First-principles data

compound  space group  method  result
LiPbVCl6  P312  r²SCAN+U  electric field gradient V_zz at V 7.42 ×10²¹ V/m²; EFG asymmetry (V) 0.00; size of the V NMR quadrupolar coupling C_Q 9.32 MHz; V NQR frequency ν_NQR (highest line) 2.00 MHz; electric field gradient V_zz at Cl 9.97 ×10²¹ V/m²; EFG asymmetry (Cl) 0.56
MoTl2I4Cl2  P-1  r²SCAN+U+rVV10  electric field gradient V_zz at Cl 9.83 ×10²¹ V/m²; EFG asymmetry (Cl) 0.07; size of the Cl NMR quadrupolar coupling C_Q 19.4 MHz; Cl NQR frequency ν_NQR (highest line) 9.72 MHz